Calculated properties

gaseous AlMe2(NSi2H6), name: (disilylamido)dimethylaluminium by ωB97M-V//ωB97X-D3(BJ) -> E(cation, optimized) − E(cation, neutral geometry) -0.71 eV
gaseous HOF, name: hypofluorous acid by ωB97M-V//ωB97X-D3(BJ) -> E(cation, optimized) − E(cation, neutral geometry) -0.34 eV
gaseous HfMeF3, name: trifluoro(methyl)hafnium by ωB97M-V//ωB97X-D3(BJ) -> E(cation, optimized) − E(cation, neutral geometry) -0.92 eV
gaseous SiCl3Br, name: bromotrichlorosilane by ωB97M-V//ωB97X-D3(BJ) -> E(cation, optimized) − E(cation, neutral geometry) -0.51 eV
gaseous AlCl3(PH3), name: trichloro(phosphine)aluminium by ωB97M-V//ωB97X-D3(BJ) (remark: DFT may falsely share the charge between the ion's pieces) -> adiabatic minus vertical energy of the cation (relaxed cation is a loose complex of fragments) -1.09 eV
gaseous TiF2(NMe2), name: (dimethylamido)difluorotitanium by ωB97M-V//ωB97X-D3(BJ) -> E(cation, optimized) − E(cation, neutral geometry) -0.26 eV
gaseous WOBr, name: bromooxotungsten by ωB97M-V//ωB97X-D3(BJ) -> E(cation, optimized) − E(cation, neutral geometry) -0.54 eV
gaseous SnMe3(SiCl3), name: trimethyl(trichlorosilyl)tin by ωB97M-V//ωB97X-D3(BJ) -> E(cation, optimized) − E(cation, neutral geometry) -0.81 eV
gaseous InMe(NHtBu), name: (tert-butylamido)(methyl)indium by ωB97M-V//ωB97X-D3(BJ) -> E(cation, optimized) − E(cation, neutral geometry) -1.18 eV, anion relaxation energy (E_relaxed − E_neutral geometry) -0.53 eV
gaseous GeClI3, name: chlorotriiodogermane by ωB97M-V//ωB97X-D3(BJ) -> E(cation, optimized) − E(cation, neutral geometry) -0.55 eV, anion relaxation energy (E_relaxed − E_neutral geometry) -0.92 eV
gaseous SnF2I, name: difluoroiodotin by ωB97M-V//ωB97X-D3(BJ) -> E(cation, optimized) − E(cation, neutral geometry) -0.88 eV, anion relaxation energy (E_relaxed − E_neutral geometry) -0.67 eV
gaseous WO2(NH2)2, name: diamidodioxotungsten by ωB97M-V//ωB97X-D3(BJ) -> E(cation, optimized) − E(cation, neutral geometry) -0.14 eV
gaseous TiF4(thf), name: tetrafluoro(tetrahydrofuran)titanium by ωB97M-V//ωB97X-D3(BJ) -> adiabatic minus vertical energy of the cation (relaxed cation is a loose complex of fragments) -1.29 eV, anion relaxation energy (E_relaxed − E_neutral geometry) -0.99 eV
gaseous Ru(acac)3, name: tris(acetylacetonato)ruthenium by ωB97M-V//ωB97X-D3(BJ) -> E(cation, optimized) − E(cation, neutral geometry) -0.25 eV, anion relaxation energy (E_relaxed − E_neutral geometry) -0.27 eV
gaseous POI, name: iodooxophosphorus by ωB97M-V//ωB97X-D3(BJ) -> E(cation, optimized) − E(cation, neutral geometry) -0.36 eV, anion relaxation energy (E_relaxed − E_neutral geometry) -0.32 eV
gaseous ZrCl4(PH3), name: tetrachloro(phosphine)zirconium by ωB97M-V//ωB97X-D3(BJ) -> E(cation, optimized) − E(cation, neutral geometry) -0.84 eV, anion relaxation energy (E_relaxed − E_neutral geometry) -0.47 eV